First-principles data

compound, space group, case, method, remark, result
CdGa2Se2Te2, #5, "Bi_Te, 1 of 10 replaced", r2SCAN+D4, -, M_tot per cell 1 μ_B; maximum local spin moment 0.291 μ_B
HfVO4, #12, "N_O (site 1 of 4), 1 of 24 replaced", DFT (PBEsol), -, M_tot per cell 5 μ_B; maximum local spin moment 0.744 μ_B
CsK2ScP2O8, #164, "Va_P^{0}, 28-site supercell", r2SCAN+rVV10, doubtful: the cell's symmetry or starting geometry may have kept it from a lower structure, M_tot per cell 5 μ_B; maximum local spin moment 1.712 μ_B
fergusonite yttrium orthoniobate, #15, "vanadium replacing Y, 1 of 8 replaced", BLYP, -, M_tot per cell 2 μ_B; maximum local spin moment 1.825 μ_B
Ru2RhCoAl4, R3m, "Fe substituting for Ru (8-fold site), 1 in 8", DFT (PBEsol), doubtful, M_tot per cell 1.226 μ_B
MgMn2P2O8F2, #1, "Mg_Mn^{0} (site 1 of 2), 30-site supercell", DFT (LDA), -, M_tot per cell 11 μ_B; maximum local spin moment 3.493 μ_B
Al6C3N2, R-3m, "Re substituting for Al (next to 1 N), 1 in 24", mBEEF, doubtful, M_tot per cell 0.428 μ_B; maximum local spin moment 0.095 μ_B
two-layer pseudowollastonite (CaSiO3), C2/c, "Fe substituting for Si (site 1 of 2), 1 in 6", DFT (r2SCAN), -, M_tot per cell 4 μ_B; maximum local spin moment 2.937 μ_B
HfNi7Mn8, #65, middle pair, DFT (r2SCAN), -, M_tot per cell 69.72 μ_B; maximum local spin moment 3.851 μ_B
BaCu2O2, #141, "As_O, 1 of 12 replaced", LDA+U, -, M_tot per cell 0.998 μ_B; maximum local spin moment 0.333 μ_B
In2AlPAs2, #156, "In_As^{0} (site 2 of 4), 48-site supercell", r2SCAN+D3(BJ)-ATM, doubtful, M_tot per cell 0.211 μ_B; maximum local spin moment 0.029 μ_B
scheelite-type lutetium(III) phosphate, -, "Ba_Lu, 1 of 4 replaced", DFT (LDA), -, M_tot per cell 1 μ_B; maximum local spin moment 0.228 μ_B
K2TiWN4, #82, "Va_Ti^{0}, 40-site supercell", DFT (r2SCAN), -, M_tot per cell 4 μ_B; maximum local spin moment 0.527 μ_B
CsHF, #12, "O_F, 1 of 8 replaced", DFT (r2SCAN), -, M_tot per cell 1 μ_B; maximum local spin moment 0.031 μ_B
CoAsO4, #74, "Sn_As, 1 of 4 replaced", DFT (r2SCAN), -, M_tot per cell 1 μ_B; maximum local spin moment 0.173 μ_B
Ga2AlPAs2, #156, "Va_Ga^{0} (site 1 of 4), 48-site supercell", PBEsol+SOC, doubtful, M_tot per cell 0.976 μ_B
NiZrF6, #148, "Va_Ni^{0}, 32-site supercell", PBEsol+SOC, doubtful, M_tot per cell 7.912 μ_B; maximum local spin moment 1.939 μ_B
antiferrodistortive strontium titanium trioxide, -, "Ir_Ti, 1 of 8 replaced", DFT (r2SCAN), -, M_tot per cell 1 μ_B; maximum local spin moment 0.507 μ_B
ZnAl4O7, #15, "Zn_Al^{0} (site 2 of 2), 48-site supercell", DFT (PBEsol), doubtful: the cell isn't fully relaxed, M_tot per cell 1 μ_B; maximum local spin moment 0.202 μ_B
SiS2, P21/c, "Bi substituting for Si, 1 in 12", PBEsol+D3(BJ), -, M_tot per cell 0.999 μ_B; maximum local spin moment 0.183 μ_B
Co3Pd, #123, "Va_Pd^{0}, 32-site supercell", HISS, "doubtful: the cells may be in different spin or electronic states, so their differences needn't come from the stated change", M_tot per cell 50.06 μ_B; maximum local spin moment 2.232 μ_B
zinc-blende HgSe, F-43m, "Ni substituting for Hg, 1 in 16", r2SCAN+rVV10, -, M_tot per cell 2.074 μ_B; maximum local spin moment 1.233 μ_B
YVO3, Pnma, "Ba substituting for Y, 25% Ba", DFT (r2SCAN), -, M_tot per cell 7 μ_B; maximum local spin moment 1.493 μ_B
LaZn3N3, P63/mmc, "neutral N vacancy (3-fold site), 42-atom cell", DD-RSH-CAM, doubtful, M_tot per cell 0.500 μ_B; maximum local spin moment 0.068 μ_B